{"compound": "isolated slab with 2 metal-atom layers built from bulk ferroelectric Pca21 HfO2 in the (111) orientation", "system": "P ∥ c, 4 H2O(ads) per face and 1 H⁺ transferred (+ face → − face) per 45 Å² cell", "method": "one-shot HSE06 on r2SCAN+rVV10 orbitals and geometries", "remark": "not checked against measurements; some molecules are loosely bound and turn easily; sensitive to the arrangement of H", "change in ionisation energy from the bare film (from the bulk band edge, mean of both faces) [eV]": -1.71}
{"compound": "t-ZrO2 (110) slab in vacuum (P42/nmc, 6 cation layers)", "system": "indexed in a 3.6 × 3.6 × 5.2 Å basis, double-sided HF adsorption, 1 per side per 26 Å² cell", "method": "one-shot HSE06 on r2SCAN+rVV10 orbitals and geometries", "remark": "not checked against measurements; it may have no barrier to the lower form; sensitive to the arrangement of H; only metastable", "change in ionisation energy from the bare film (from the bulk band edge, mean of both faces) [eV]": -0.05}